Ca<sub>3</sub>InP<sub>3</sub> (Pnma)
functional: r2SCAN
Pugh's ductility index (B/G): 1.56
longitudinal wave speed c<sub>L</sub>: 5.46 km s⁻¹
transverse sound velocity: 3.21 km s⁻¹
average speed of sound: 3.56 km s⁻¹
T<sub>D</sub>: 366 K
κ<sub>min</sub>: 0.79 W/m-K

CaLaCuSe<sub>2</sub>S (Cmcm)
functional: r2SCAN
Pugh's ductility index (B/G): 2.07
longitudinal wave speed c<sub>L</sub>: 4.18 km s⁻¹
transverse sound velocity: 2.27 km s⁻¹
average speed of sound: 2.53 km s⁻¹
T<sub>D</sub>: 261 K
κ<sub>min</sub>: 0.58 W/m-K